Simulation summary

Sc3Au2Zn (P4/mmm) | SevenNet-l3i5 (machine-learned potential) | elastic constant C44: 34.45 GPa | Poisson's ratio from the Hill-averaged bulk and shear moduli: 0.379 | longitudinal sound speed in the polycrystalline material: 3.886 km s⁻¹ | transverse wave speed cT in a polycrystalline solid: 1.713 km s⁻¹ | Debye temperature from elastic constants: 213.2 K
CoNi5Si3 (I-4m2) | PET-OMat-S (machine-learned potential) | elastic constant C44: 66.83 GPa | Poisson's ratio from the Hill-averaged bulk and shear moduli: 0.342 | longitudinal sound speed in the polycrystalline material: 6.351 km s⁻¹ | transverse wave speed cT in a polycrystalline solid: 3.116 km s⁻¹ | Debye temperature from elastic constants: 450.6 K
Ga4Al3NAs6 (R3m) | MACE-MPA-0 (machine-learned potential) | elastic constant C44: 28.40 GPa | Poisson's ratio from the Hill-averaged bulk and shear moduli: 0.375 | empirical Vickers hardness estimate: 3.168 GPa | longitudinal sound speed in the polycrystalline material: 4.832 km s⁻¹ | transverse wave speed cT in a polycrystalline solid: 2.161 km s⁻¹ | Debye temperature from elastic constants: 260.1 K
Zn2Hf7O16 (R-3) | SevenNet-0 (machine-learned potential) | elastic constant C44: 83.23 GPa | Poisson's ratio from the Hill-averaged bulk and shear moduli: 0.333 | longitudinal sound speed in the polycrystalline material: 5.500 km s⁻¹ | transverse wave speed cT in a polycrystalline solid: 2.752 km s⁻¹ | Debye temperature from elastic constants: 401.3 K
CoPtNi3Al3 (P4mm) | MACE-MPA-0 (machine-learned potential) | elastic constant C44: 118.0 GPa | Poisson's ratio from the Hill-averaged bulk and shear moduli: 0.330 | longitudinal sound speed in the polycrystalline material: 5.608 km s⁻¹ | transverse wave speed cT in a polycrystalline solid: 2.826 km s⁻¹ | Debye temperature from elastic constants: 409.7 K
TlBiS2 (R3m) | PET-OMat-S (machine-learned potential) | elastic constant C44: 11.30 GPa | Poisson's ratio from the Hill-averaged bulk and shear moduli: 0.312 | longitudinal sound speed in the polycrystalline material: 2.725 km s⁻¹ | transverse wave speed cT in a polycrystalline solid: 1.425 km s⁻¹ | Debye temperature from elastic constants: 156.1 K
Ba2LaSbO6 (P4/mmm) | MACE-MPA-0 (machine-learned potential) | elastic constant C44: 34.00 GPa | Poisson's ratio from the Hill-averaged bulk and shear moduli: 0.285 | longitudinal sound speed in the polycrystalline material: 5.256 km s⁻¹ | transverse wave speed cT in a polycrystalline solid: 2.881 km s⁻¹ | Debye temperature from elastic constants: 370.9 K
Sc3CrN (Pm-3m) | PBEsol (remark: not the ground state) | elastic constant C44: 62.39 GPa | largest on-site spin moment: 3.684 μB | Poisson's ratio from the Hill-averaged bulk and shear moduli: 0.317 | longitudinal sound speed in the polycrystalline material: 6.262 km s⁻¹ | transverse wave speed cT in a polycrystalline solid: 3.242 km s⁻¹ | Debye temperature from elastic constants: 420.8 K
Cs (Im-3m) | PBEsol | elastic constant C44: 1.46 GPa | Poisson's ratio from the Hill-averaged bulk and shear moduli: 0.349; vs experiment: C44 1.48 GPa (bcc, single crystal, 78 K), Poisson's ratio 0.3 (bcc)
Ag9Au (P4/m) | EAM (force field) | elastic constant C44: 47.94 GPa | Poisson's ratio from the Hill-averaged bulk and shear moduli: 0.364 | longitudinal sound speed in the polycrystalline material: 3.576 km s⁻¹ | transverse wave speed cT in a polycrystalline solid: 1.653 km s⁻¹ | Debye temperature from elastic constants: 215.6 K
ordered Mg0.2Hg0.8Se0.2Te0.8 (R3m) | PET-OMat-S+D3(BJ) (machine-learned potential) | elastic constant C44: 8.55 GPa | Poisson's ratio from the Hill-averaged bulk and shear moduli: 0.374 | longitudinal sound speed in the polycrystalline material: 2.783 km s⁻¹ | transverse wave speed cT in a polycrystalline solid: 1.248 km s⁻¹ | Debye temperature from elastic constants: 129.8 K
Au3AsSe3 (R3c) | SevenNet-l3i5 (machine-learned potential) | elastic constant C44: 11.15 GPa | Poisson's ratio from the Hill-averaged bulk and shear moduli: 0.336 | longitudinal sound speed in the polycrystalline material: 2.129 km s⁻¹ | transverse wave speed cT in a polycrystalline solid: 1.059 km s⁻¹ | Debye temperature from elastic constants: 121.5 K
HgScAu (P-62m) | MACE-MPA-0 (machine-learned potential) | elastic constant C44: 24.97 GPa | Poisson's ratio from the Hill-averaged bulk and shear moduli: 0.374 | longitudinal sound speed in the polycrystalline material: 2.968 km s⁻¹ | transverse wave speed cT in a polycrystalline solid: 1.333 km s⁻¹ | Debye temperature from elastic constants: 163.2 K
InGa5AsBi5 (P3m1) | PET-MAD-S 1.6 (machine-learned potential) | elastic constant C44: 22.56 GPa | Poisson's ratio from the Hill-averaged bulk and shear moduli: 0.262 | longitudinal sound speed in the polycrystalline material: 3.349 km s⁻¹ | transverse wave speed cT in a polycrystalline solid: 1.903 km s⁻¹ | Debye temperature from elastic constants: 199.6 K
Au2CdSiTe4 (I-42m) | r2SCAN | elastic constant C44: 21.83 GPa | Poisson's ratio from the Hill-averaged bulk and shear moduli: 0.360 | longitudinal sound speed in the polycrystalline material: 3.245 km s⁻¹ | transverse wave speed cT in a polycrystalline solid: 1.516 km s⁻¹ | Debye temperature from elastic constants: 162.0 K
MoCu3S4 (P-43m), on the lattice of MoCu3Se4 | r2SCAN | elastic constant C44: 16.84 GPa | largest on-site spin moment: 0.652 μB | Poisson's ratio from the Hill-averaged bulk and shear moduli: 0.276 | longitudinal sound speed in the polycrystalline material: 3.539 km s⁻¹ | transverse wave speed cT in a polycrystalline solid: 1.969 km s⁻¹ | Debye temperature from elastic constants: 232.9 K